With ωB97X-D3(BJ), we obtain for the transition state of the gas-phase ligand exchange Pt(acac)2 + SiCl4 → Pt(acac)Cl + SiCl3OC(CH3)(CHC(CH3)(O)) (singlet path, step 2 of 2; acac: acetylacetonate) a Pt–O separation for the bond that undergoes scission in the reaction of 2.03 Å, a platinum-oxygen bond order from Mayer analysis for the bond that the reaction breaks of 0.49, a Si–Cl separation for the bond that undergoes scission in the reaction of 2.25 Å, a silicon-chlorine bond order from Mayer analysis for the bond that the reaction breaks of 0.81, a Pt–Cl distance (bond formed in the reaction) of 2.31 Å and a Pt-Cl Mayer bond order (bond formed by the reaction) of 0.58.